DFT results

GAM gives Sc2InGa3N6 [No. 164] a ΔEf of -0.13 eV/atom.